First-principles data

When an O atom (bonded to 1 In and 3 Zn; 3.91 Å from the defect) at interstitial H (charge -1; as a hydroxyl; nearest metals Zn at 2.3 Å, In at 2.4 Å, Zn at 2.5 Å, Zn at 2.6 Å and In at 3.1 Å) in a-InZnO (In:Zn = 1:2) is calculated with r2SCAN meta-GGA (remark: not checked against measurements; a learned potential made the glass; it may ionize in a larger cell; metals trap two of the electrons, and in HSE06 such forms are almost never as stable as charge +1; includes a lasting rearrangement of the glass; without the cell's charged background, about 0.2 eV higher per unit of positive charge; with the core hole its sign may differ), the ΔE_B(O 1s, initial state) with respect to the pristine-film O average is 0.10 eV and the initial-state contribution to the O 1s binding energy shift, referenced to the same atom with no defect present is -0.06 eV. When an O atom (bonded to 3 Ga; 3.81 Å from the defect) at an O vacancy (charge +2; the missing O was bonded to 2 Ga and 1 Zn; nearest metals Zn at 2.6 Å, Zn at 3.0 Å, Ga at 3.1 Å, Ga at 3.2 Å and Ga at 3.6 Å) in a-GaZnO (Ga:Zn = 2:1) is calculated with r2SCAN meta-GGA (remark: not checked against measurements; a learned potential made the glass; without the cell's charged background, about 0.2 eV higher per unit of positive charge; with the core hole its sign may differ), the ΔE_B(O 1s, initial state) with respect to the pristine-film O average is 0.18 eV and the initial-state contribution to the O 1s binding energy shift, referenced to the same atom with no defect present is 0.31 eV. We ran r2SCAN meta-GGA on an O atom (bonded to 1 In and 2 Ga; 3.39 Å from the defect) at an O vacancy holding one H (charge -1; as H on metal; the missing O was bonded to 1 In and 2 Ga; nearest metals Ga at 1.7 Å, In at 1.8 Å, Ga at 2.1 Å, Ga at 3.0 Å and Ga at 3.5 Å) in In-Ga-Zn oxide (amorphous, 2:3:1 metal atomic ratio) (remark: not checked against measurements; a learned potential made the glass; the structure isn't a minimum in HSE06; metals trap two of the electrons, and in HSE06 such forms are almost never as stable as charge +1; includes a lasting rearrangement of the glass; without the cell's charged background, about 0.2 eV higher per unit of positive charge; with the core hole its sign may differ) and found that its ΔE_B(O 1s, initial state) with respect to the pristine-film O average is 0.26 eV and its initial-state contribution to the O 1s binding energy shift, referenced to the same atom with no defect present is -0.07 eV. When an O atom (bonded to 3 In and 1 Zn; 3.84 Å from the defect) at an O vacancy holding one H (charge +1; as H on metal; the missing O was bonded to 2 In and 2 Zn; nearest metals Zn at 1.9 Å, Zn at 1.9 Å, In at 2.1 Å, In at 2.5 Å and Zn at 3.7 Å) in amorphous In-Ga-Zn oxide (In:Ga:Zn = 3:1:1) is calculated with r2SCAN meta-GGA (remark: not checked against measurements; a learned potential made the glass; without the cell's charged background, about 0.2 eV higher per unit of positive charge; with the core hole its sign may differ), the ΔE_B(O 1s, initial state) with respect to the pristine-film O average is 0.38 eV and the initial-state contribution to the O 1s binding energy shift, referenced to the same atom with no defect present is -0.01 eV. When an O atom (bonded to 3 Ga; 2.49 Å from the defect) at interstitial H (charge -1; as a hydroxyl; nearest metals Ga at 2.3 Å, Ga at 2.6 Å, In at 2.7 Å, Ga at 2.8 Å and Ga at 3.1 Å) in a-InGaO (In:Ga = 1:5) is calculated with r2SCAN meta-GGA (remark: not checked against measurements; a learned potential made the glass; metals trap two of the electrons, and in HSE06 such forms are almost never as stable as charge +1; without the cell's charged background, about 0.2 eV higher per unit of positive charge; with the core hole its sign may differ), the ΔE_B(O 1s, initial state) with respect to the pristine-film O average is -0.31 eV and the initial-state contribution to the O 1s binding energy shift, referenced to the same atom with no defect present is 0.01 eV. We ran r2SCAN meta-GGA on an O atom (bonded to 2 In and 1 Ga; to 2 In and 2 Ga without the defect; 2.13 Å from the defect) at an O vacancy holding one H (charge +1; as H on metal; the missing O was bonded to 3 In and 1 Ga; nearest metals In at 2.2 Å, In at 2.2 Å, In at 2.2 Å, Ga at 2.3 Å and Ga at 4.0 Å) in a-InGaO (In:Ga = 2:1) (remark: not checked against measurements; a learned potential made the glass; without the cell's charged background, about 0.2 eV higher per unit of positive charge; with the core hole its sign may differ) and found that its ΔE_B(O 1s, initial state) with respect to the pristine-film O average is 0.01 eV and its initial-state contribution to the O 1s binding energy shift, referenced to the same atom with no defect present is -0.08 eV. We ran r2SCAN meta-GGA on an O atom (of a hydroxyl; neighbours Zn at 1.98 Å (which has 4 O), Zn at 2.07 Å (5 O), Zn at 2.40 Å (5 O); H at 0.977 Å; 0.98 Å from the defect) at interstitial H (charge +1; as a hydroxyl; nearest metals Zn at 2.4 Å, Zn at 2.5 Å, Zn at 2.6 Å, Zn at 2.8 Å and Zn at 2.8 Å) in a-GaZnO (Ga:Zn = 1:5) (remark: not checked against measurements; a learned potential made the glass; without the cell's charged background, about 0.2 eV higher per unit of positive charge; with the core hole its sign may differ) and found that its ΔE_B(O 1s, initial state) with respect to the pristine-film O average is 0.19 eV and its initial-state contribution to the O 1s binding energy shift, referenced to the same atom with no defect present is 0.79 eV. When an O atom (bonded to 2 In and 1 Zn; 2.79 Å from the defect) at an O vacancy holding one H (charge +1; as H on metal; the missing O was bonded to 1 In, 1 Ga and 1 Zn; nearest metals Ga at 1.7 Å, In at 2.3 Å, Zn at 2.4 Å, In at 3.3 Å and Zn at 3.3 Å) in amorphous In-Ga-Zn oxide (In:Ga:Zn = 2:1:2) is calculated with r2SCAN meta-GGA (remark: not checked against measurements; a learned potential made the glass; without the cell's charged background, about 0.2 eV higher per unit of positive charge; with the core hole its sign may differ), the ΔE_B(O 1s, initial state) with respect to the pristine-film O average is -0.06 eV and the initial-state contribution to the O 1s binding energy shift, referenced to the same atom with no defect present is -0.18 eV.